Calculated properties

Calculations on V2O2Te [I41md] (at 10 GPa) with SCAN yield a density of states within about 0.2 eV of the Fermi level of 0.571 states/eV per atom, a spin polarisation near the Fermi level of 69.12 % and a largest spin moment on one atom of 1.386 μB.
Calculations on tetragonal O6RuSr2Ti [P4/mmm, no. 123] with PBE yield a density of states within about 0.2 eV of the Fermi level of 0.351 states/eV per atom and a spin polarisation near the Fermi level of 21.77 %.
With MS2, we obtain for hexagonal Mo3N4W [P-6m2, no. 187] a density of states within about 0.2 eV of the Fermi level of 0.327 states/eV per atom.
With LDA, we obtain for CuGeAs [F-43m] a density of states within about 0.2 eV of the Fermi level of 0.228 states/eV per atom, a mean Fermi velocity of 5.279 10⁵ m/s, a shear modulus (Hill average) of 26.62 GPa, a Young's modulus (Hill average) of 73.60 GPa, an elastic constant C11 of 158.2 GPa and an elastic constant C12 of 77.02 GPa.